DFT results

monoclinic ordered GaP0.8Sb0.2 [Cm, no. 8] by N12 (remark: doubtful) -> electron effective mass 0.26 m_e